Calculated properties

With HISS+SOC, we obtain for Cs2H2SeS (space group Pm) (remark: doubtful: it includes the strain energy of another functional's geometry) an energy of mixing ΔE_mix (reference states: CsHS and CsHSe, both in space group P21/m) of 2.894 meV/atom.
With DFT-PBEsol, we obtain for Cs4H4SeS3 (space group Cm) (remark: doubtful: the cell and its end members may not have kept one structure) an energy of mixing ΔE_mix (reference states: CsHS and CsHSe, both in space group P21/m) of 1.655 meV/atom.